Calculations on La₃IrNSe in #11 with r2SCAN+rVV10 yield an interband imaginary permittivity ε″ at 3 eV of 9.3 and an interband imaginary permittivity ε″ at 5 eV of 8.8.

Calculations on Sr₆Au₅Sn in #71 with r2SCAN yield an interband imaginary permittivity ε″ at 0.5 eV of 45, an interband imaginary permittivity ε″ at 0.75 eV of 36, an interband imaginary permittivity ε″ at 1 eV of 37, an interband imaginary permittivity ε″ at 1.25 eV of 20, an interband imaginary permittivity ε″ at 1.5 eV of 13 and an interband imaginary permittivity ε″ at 2 eV of 5.6.

With r2SCAN, we obtain for Rh₃AgIn₄ in #166 an interband imaginary permittivity ε″ at 0.5 eV of 90, an interband imaginary permittivity ε″ at 0.75 eV of 77, an interband imaginary permittivity ε″ at 1 eV of 33, an interband imaginary permittivity ε″ at 1.25 eV of 17, an interband imaginary permittivity ε″ at 1.5 eV of 12 and an interband imaginary permittivity ε″ at 2 eV of 9.9.

Calculations on Zr₂CN in #15 with r2SCAN yield an interband imaginary permittivity ε″ at 3 eV of 4.5 and an interband imaginary permittivity ε″ at 5 eV of 9.3.

With r2SCAN, we obtain for Ta₂IrAu in #123 an interband imaginary permittivity ε″ at 0.5 eV of 55, an interband imaginary permittivity ε″ at 0.75 eV of 37, an interband imaginary permittivity ε″ at 1 eV of 32, an interband imaginary permittivity ε″ at 1.25 eV of 26, an interband imaginary permittivity ε″ at 1.5 eV of 22 and an interband imaginary permittivity ε″ at 2 eV of 19.

Calculations on Mg₂CuGa₃ in #25 with r2SCAN yield an interband imaginary permittivity ε″ at 3 eV of 15 and an interband imaginary permittivity ε″ at 5 eV of 4.1.

With r2SCAN, we obtain for SrCu₂Ge₂ in #139 an interband imaginary permittivity ε″ at 3 eV of 14 and an interband imaginary permittivity ε″ at 5 eV of 8.3.

Calculations on Eu2NH in R-3m with r2SCAN yield an interband imaginary permittivity ε″ at 3 eV of 3.1 and an interband imaginary permittivity ε″ at 5 eV of 4.7.

Calculations on La₂RuZn in #11 with r2SCAN yield an interband imaginary permittivity ε″ at 3 eV of 15 and an interband imaginary permittivity ε″ at 5 eV of 5.6.

With r2SCAN, we obtain for Mg₄RhSn₂ in #65 an interband imaginary permittivity ε″ at 0.5 eV of 29, an interband imaginary permittivity ε″ at 0.75 eV of 22, an interband imaginary permittivity ε″ at 1 eV of 23, an interband imaginary permittivity ε″ at 1.25 eV of 17, an interband imaginary permittivity ε″ at 1.5 eV of 22 and an interband imaginary permittivity ε″ at 2 eV of 17.

Calculations on Sr₂MgGa₂ in #12 with r2SCAN yield an interband imaginary permittivity ε″ at 3 eV of 9.7 and an interband imaginary permittivity ε″ at 5 eV of 4.4.

Calculations on PdCuAg in #12 with r2SCAN yield an interband imaginary permittivity ε″ at 0.5 eV of 25, an interband imaginary permittivity ε″ at 0.75 eV of 12, an interband imaginary permittivity ε″ at 1 eV of 12, an interband imaginary permittivity ε″ at 1.25 eV of 16, an interband imaginary permittivity ε″ at 1.5 eV of 17 and an interband imaginary permittivity ε″ at 2 eV of 13.

Calculations on TiCu₂P in #141 with r2SCAN yield an interband imaginary permittivity ε″ at 3 eV of 13 and an interband imaginary permittivity ε″ at 5 eV of 8.0.

Calculations on Sc₃Rh₃Ge₂As in #189 with r2SCAN yield an interband imaginary permittivity ε″ at 3 eV of 18 and an interband imaginary permittivity ε″ at 5 eV of 8.4.

Calculations on CaPtSi₂ in #63 with r2SCAN yield an interband imaginary permittivity ε″ at 0.5 eV of 43, an interband imaginary permittivity ε″ at 0.75 eV of 23, an interband imaginary permittivity ε″ at 1 eV of 20, an interband imaginary permittivity ε″ at 1.25 eV of 17, an interband imaginary permittivity ε″ at 1.5 eV of 12 and an interband imaginary permittivity ε″ at 2 eV of 7.8.

Calculations on Sr₂IrPtZn₆ in #225 with r2SCAN yield an interband imaginary permittivity ε″ at 0.5 eV of 3.6, an interband imaginary permittivity ε″ at 0.75 eV of 2.9, an interband imaginary permittivity ε″ at 1 eV of 4.0, an interband imaginary permittivity ε″ at 1.25 eV of 4.6, an interband imaginary permittivity ε″ at 1.5 eV of 5.1 and an interband imaginary permittivity ε″ at 2 eV of 6.9.

Calculations on hafnium in #42 with r2SCAN yield an interband imaginary permittivity ε″ at 3 eV of 13 and an interband imaginary permittivity ε″ at 5 eV of 8.0.

With r2SCAN, we obtain for Y₃Mg₃PtZn₂ in #189 an interband imaginary permittivity ε″ at 0.5 eV of 59, an interband imaginary permittivity ε″ at 0.75 eV of 45, an interband imaginary permittivity ε″ at 1 eV of 31, an interband imaginary permittivity ε″ at 1.25 eV of 25, an interband imaginary permittivity ε″ at 1.5 eV of 22 and an interband imaginary permittivity ε″ at 2 eV of 16.

Calculations on Ca₆Al₂Bi in #71 with r2SCAN yield an interband imaginary permittivity ε″ at 0.5 eV of 53, an interband imaginary permittivity ε″ at 0.75 eV of 27, an interband imaginary permittivity ε″ at 1 eV of 21, an interband imaginary permittivity ε″ at 1.25 eV of 22, an interband imaginary permittivity ε″ at 1.5 eV of 18 and an interband imaginary permittivity ε″ at 2 eV of 13.

Calculations on Ti₄NbC₃N₂ in #166 with r2SCAN yield an interband imaginary permittivity ε″ at 3 eV of 9.1 and an interband imaginary permittivity ε″ at 5 eV of 11.

Calculations on ZrTiMo in #74 with r2SCAN yield an interband imaginary permittivity ε″ at 3 eV of 21 and an interband imaginary permittivity ε″ at 5 eV of 12.

With r2SCAN, we obtain for NaCl-type dysprosium monoselenide an interband imaginary permittivity ε″ at 0.5 eV of 4.1, an interband imaginary permittivity ε″ at 0.75 eV of 2.1, an interband imaginary permittivity ε″ at 1 eV of 2.0, an interband imaginary permittivity ε″ at 1.25 eV of 1.8, an interband imaginary permittivity ε″ at 1.5 eV of 1.7 and an interband imaginary permittivity ε″ at 2 eV of 1.4.

Calculations on Ca₅Mg₄Ga in #123 with r2SCAN yield an interband imaginary permittivity ε″ at 3 eV of 5.8 and an interband imaginary permittivity ε″ at 5 eV of 2.2.

With r2SCAN, we obtain for SrMg₅In₂ in #71 an interband imaginary permittivity ε″ at 0.5 eV of 39, an interband imaginary permittivity ε″ at 0.75 eV of 26, an interband imaginary permittivity ε″ at 1 eV of 22, an interband imaginary permittivity ε″ at 1.25 eV of 25, an interband imaginary permittivity ε″ at 1.5 eV of 34 and an interband imaginary permittivity ε″ at 2 eV of 28.

Calculations on La₂PtCu₃Sn₄ in #115 with r2SCAN yield an interband imaginary permittivity ε″ at 3 eV of 11 and an interband imaginary permittivity ε″ at 5 eV of 8.6.

With r2SCAN, we obtain for La₃Ru₈P₈ in #123 an interband imaginary permittivity ε″ at 3 eV of 12 and an interband imaginary permittivity ε″ at 5 eV of 8.7.

With r2SCAN, we obtain for Zr₂Rh₁₂Si₇ in #147 an interband imaginary permittivity ε″ at 3 eV of 12 and an interband imaginary permittivity ε″ at 5 eV of 8.8.

With r2SCAN, we obtain for La2Pt4Al5 in Fmmm an interband imaginary permittivity ε″ at 0.5 eV of 75, an interband imaginary permittivity ε″ at 0.75 eV of 47, an interband imaginary permittivity ε″ at 1 eV of 33, an interband imaginary permittivity ε″ at 1.25 eV of 21, an interband imaginary permittivity ε″ at 1.5 eV of 18 and an interband imaginary permittivity ε″ at 2 eV of 18.

Calculations on FePdGa₂ in #123 with r2SCAN yield an interband imaginary permittivity ε″ at 0.5 eV of 16, an interband imaginary permittivity ε″ at 0.75 eV of 17, an interband imaginary permittivity ε″ at 1 eV of 18, an interband imaginary permittivity ε″ at 1.25 eV of 20, an interband imaginary permittivity ε″ at 1.5 eV of 23 and an interband imaginary permittivity ε″ at 2 eV of 25.

With r2SCAN, we obtain for Ti₄MoCu in #123 an interband imaginary permittivity ε″ at 3 eV of 16 and an interband imaginary permittivity ε″ at 5 eV of 10.

Calculations on BaLaPtTe₃ in #63 with r2SCAN+rVV10 yield an interband imaginary permittivity ε″ at 0.5 eV of 9.1, an interband imaginary permittivity ε″ at 0.75 eV of 14, an interband imaginary permittivity ε″ at 1 eV of 5.8, an interband imaginary permittivity ε″ at 1.25 eV of 1.6, an interband imaginary permittivity ε″ at 1.5 eV of 2.1 and an interband imaginary permittivity ε″ at 2 eV of 2.7.

Calculations on Zr₂NiPdAg₂In₂ in #115 with r2SCAN yield an interband imaginary permittivity ε″ at 0.5 eV of 21, an interband imaginary permittivity ε″ at 0.75 eV of 33, an interband imaginary permittivity ε″ at 1 eV of 33, an interband imaginary permittivity ε″ at 1.25 eV of 26, an interband imaginary permittivity ε″ at 1.5 eV of 21 and an interband imaginary permittivity ε″ at 2 eV of 13.